Simulation summary

| compound | case | functional | remark | thermodynamic energy threshold E_thr at 0 K [eV] |
|---|---|---|---|---|
| gas-phase dissociative electron attachment e⁻ + TaF5(NCMe) → TaF4(NCMe)⁻ (rearranged) + F | NCMe: acetonitrile | ωB97M-V//ωB97X-D3(BJ) | not checked against measurements | 3.33 |